First-principles data

Within DFT-HSE06, the (110) surface of VRhNiZn (P4mm) (7.7 Å film) is found to have a work function of 4.78 eV.